Computed values

crystal, symmetry, system, method, remark, result
clean Ir(111) surface, -, "band of the bend of IrH bonded to 9 Ir (the lower in wavenumber of 2 such; one mode per cell) at the reacting site before the step Br* + H* → HBr (earlier: HBr dissociates at a bond to H), lateral cell size 1.0 nm²", PBEsol, such values missed their lab check in r2SCAN+rVV10, harmonic frequency 385 cm^-1
clean Mo(110) surface, -, "band of the C-H stretch of CH3 bonded to Mo and Si (the higher in wavenumber of 2 such; 2 modes per cell) at the reacting site after the step SiMe3(NMe2) → SiMe3* + NMe2*, lateral cell size 1.1 nm²", r2SCAN+rVV10, such values missed their lab check in r2SCAN+rVV10; the product may have lower forms, harmonic vibrational frequency (intensity-weighted average) 3022 cm^-1; ν_anh (Morse estimate) 2891 cm^-1; harmonic wavenumber ν̃ of the deuterated analogue (D instead of H) 2193 cm^-1
α-cristobalite SiO2(101) with a single-silanol density of 4.9 nm⁻², -, "band of the O-H stretch of hydrogen-bonded OH bonded to Hf and Si (one mode per cell) at the reacting site after the step O-HfCl3* + H2O2 → O-HfCl2(OOH)* + HCl (earlier: HfCl4 binds at O-H and loses Cl as HCl), lateral cell size 1.6 nm²", r2SCAN+rVV10, such values missed their lab check in r2SCAN+rVV10; the product may have lower forms, harmonic frequency 3496 cm^-1; harmonic wavenumber ν̃ of the deuterated analogue (D instead of H) 2548 cm^-1
magnesium oxide (MgO), -, "B_Mg-Al_Mg associate, charge +2, Cs symmetry, local vibrational mode: the highest of 4", RPBE at r2SCAN's lattice, "its lab check passed, but had no case like this", harmonic frequency calculated in the 78-atom host supercell with one k-point 1131 cm^-1
germanium (Ge), -, "O_i-Al_Ge associate, at the measured lattice, charge -1, Cs symmetry, local vibrational mode: the highest of 4, shared by the defect's Al and O", PBEsol, -, harmonic frequency calculated in the 64-atom host supercell with one k-point 891 cm^-1
4H-silicon carbide, P63mc, "Si_C-P_C associate, 4H polytype, charge +1, Cs symmetry, local vibrational mode: the 2nd highest of 3, in a phonon gap", PBEsol at r2SCAN's lattice, "its lab check passed, but had no case like this", harmonic vibrational frequency 658 cm^-1
unpassivated Si(100) reconstructed into asymmetric dimers with p(2×2) periodicity, -, "band of the skeletal bend at N bonded to two C, Hf and Si (mixed with the skeletal bend at Si bonded to N and three Si; Hf-N stretch of N bonded to two C, Hf and Si; one mode per cell) at the reacting site after the step HfCp(NMe2)3 → Hf(C5H5)(NMe2)2* + NMe2*, lateral cell size 1.2 nm²", r2SCAN+rVV10, the product may have lower forms, harmonic frequency 492 cm^-1; harmonic wavenumber ν̃ of the deuterated analogue (D instead of H) 453 cm^-1
zinc selenide (ZnSe), -, "In_Zn-Al_Zn associate, charge 0, Cs symmetry, local vibrational mode: the 3rd highest of 3", r²SCAN, -, harmonic vibrational frequency 281 cm^-1; harmonic frequency calculated in the 64-atom host supercell with one k-point 271 cm^-1
clean W(110) surface, -, "band of the umbrella of CH3 bonded to C (mixed with the scissor of CH2 bonded to C and Ru; C-C stretch of CH2 bonded to C and Ru; the lower in wavenumber of 2 such; one mode per cell) at the reacting site after the step Ru(dmbd)(CO)3 → Ru(dmbd)(CO)2* + CO* (dmbd = 2,3-dimethylbutadiene), lateral cell size 1.1 nm²", PBEsol, such values missed their lab check in r2SCAN+rVV10; the product may have lower forms, harmonic frequency 1303 cm^-1
monoclinic zirconia, -, "La_Zr-C_O associate, charge 0, at a 4-fold site of O, C1 symmetry, local vibrational mode: the highest of 2, mainly a stretch of O-C", PBEsol at r2SCAN's lattice, "its lab check passed, but had no case like this", harmonic vibrational frequency 1063 cm^-1
2H-molybdenum disulfide, -, "Se_S-O_S associate, 2H polytype, at the measured lattice, charge 0, C1 symmetry, local vibrational mode: the 4th highest of 4, mostly of atoms other than the defect's O, in a phonon gap", r²SCAN, "its lab check passed, but had no case like this", harmonic vibrational frequency 252 cm^-1
hydroxylated α-Al2O3(0001) surface with 15.3 bridging OH groups per nm², -, "band of the antisymmetric C-H stretch of CH2 bonded to C and Si (mixed with the antisymmetric C-H stretch of CH3 bonded to C; one mode per cell) at the reacting site after the step O-H* + Si(nPr)Cl3 → O-Si(nPr)Cl2* + HCl, lateral cell size 1.4 nm²", rev-vdW-DF2, such values missed their lab check in r2SCAN+rVV10; the product may have lower forms, harmonic frequency 2993 cm^-1
amorphous InGaZnO4 surface carrying 6.9 × 10¹⁴ OH/cm², -, "band of the Si-O stretch of O bonded to Ga and Si (mixed with the Ga-O stretch of O bonded to Ga and Si; one mode per cell) at the reacting site after the step O-H* + SiH3(NiPr2) → O-SiH3* + HNiPr2, lateral cell size 1.2 nm²", rev-vdW-DF2, "such values missed their lab check in r2SCAN+rVV10; one small patch, and a learned potential made the glass; the product may have lower forms", harmonic frequency 968 cm^-1
zinc-blende Si0.5Ge0.5, -, "F_i-P_Si associate, an ordered alloy, charge 0, Cs symmetry, local vibrational mode: the 3rd highest of 7, in a phonon gap", RPBE at r2SCAN's lattice, "its lab check passed, but had no case like this", harmonic frequency calculated in the 64-atom host supercell with one k-point 324 cm^-1
monoclinic gallium oxide, -, "O_i-Si_Ga associate, charge -1, at a 4-fold site of Ga, C1 symmetry, local vibrational mode: the highest of 3", HSE06 at r2SCAN's lattice, "its lab check passed, but had no case like this; the structure may be metastable in r2SCAN", harmonic vibrational frequency 935 cm^-1
aluminum nitride (AlN), -, "N_i-N_i associate, charge 0, C1 symmetry, local vibrational mode: the 2nd highest of 3, mainly a stretch of N-N", RPBE at r2SCAN's lattice, -, harmonic vibrational frequency 1178 cm^-1